Calculations on polar orthorhombic (Pca21) HfO₂ with In on 12.5% of the cation sites and Nb on 12.5% of the cation sites (stress-free, single Hf₂₄In₄Nb₄O₆₄ special quasirandom structure, collective polarization reversal through the nonpolar tetragonal intermediate) with r2SCAN+rVV10 (remark: the tetragonal structure is no minimum here, so the path may pass by others) yield a mean travel of the anions relative to the cations of 0.568 Å and an effective charge of an anion over its travel of -1.96 e.
Calculations on SiH₃Cl/t-WSi₂(112) (Si-terminated) with r2SCAN+rVV10//rev-vdW-DF2 (remark: the same calculation in rev-vdW-DF2 missed its lab check) yield an adsorption energy (negative if bound) of -0.35 eV and a formation energy (against SiH4(g), HCl(g) and H2(g)) of -1.14 eV.
Calculations on O2 adsorbed on bare Al(111) (coverage 0.91 per nm², reacted: split into 2 × O (on Al), 1 O-O bond opened) with r2SCAN+rVV10 yield a nonlocal dispersion term of the adsorption energy of -0.12 eV.
With RPBE on rescaled r2SCAN geometries, we obtain for a freestanding 0.41-nm-thick (112̄0)-oriented thin film of hexagonal Os (P6₃/mmc, No. 194) (3-layer slab) (remark: functionals differ widely on its moments) a largest atomic magnetic moment of 0.00 μB.
With PBEsol + Landauer transport, we obtain for Mo at the coherent twin boundary of a Σ3 (111)[11̄0] symmetric tilt bicrystal of fcc Cu (substitutional solute on the Cu site, 6.02 atoms nm⁻²) (remark: the same calculation in r2SCAN missed its lab check on pure metals' clean boundaries; the solute hardly binds there; the solute's site lies off the boundary plane; may not be converged) a specific resistance added to the clean boundary's of 1.35 fΩ m², a specific resistance of 1.38 fΩ m², a mean electron reflection probability of 60.6 % and a Landauer conductance per area of 0.4400 ×10¹⁵ S/m².
Calculations on a Si atom (in Cl3Si; bonded to 3 Cl, and to Si of the surface) of the adsorbed product of the step Si-H* + SiCl4 → Si-SiCl3* + HCl on dimerized Si(100) (2×1) with a monolayer of H, one on each dimer atom (at a coverage of 0.85/nm²) with r2SCAN ΔSCF on r2SCAN+rVV10 geometries (remark: not checked against measurements; the product may have lower forms) yield a core-level Si 2p3/2 binding-energy shift (relative to Si bonded to 4 Cl in gaseous SiCl4) of -3.19 eV, an initial-state part of the Si 2p3/2 shift (relative to Si bonded to 4 Cl in gaseous SiCl4) of -1.17 eV and a final-state (screening) part of the Si 2p3/2 shift (relative to Si bonded to 4 Cl in gaseous SiCl4) of -2.02 eV.
Calculations on an In atom (bonded to 6 O at 2.11 to 2.43 Å) in InGaZnO₄ (amorphous, quench rate = 3 K/ps) (pristine structure from quench run 4) with DFT-r2SCAN (remark: such values missed their lab check, which had only other elements; a learned potential made the glass) yield a quadrupole coupling C_Q of ¹¹⁵In of 95 MHz and a field-gradient asymmetry η of 0.30.
Calculations on the intermediate in the aqueous cleavage of the Mo-O bond of MoO2(OH)-OMoO2OH (a cluster model of MoO3) by NH2OH (by its O) (3 further explicit waters, etchant at 1 mol/L, a path on which the metal first binds the new group; at this point: with the bond whole and a new group other than water on the metal) with B3LYP-D4/C-PCM yield a Mo-O distance (bond to the leaving group) of 1.878 Å.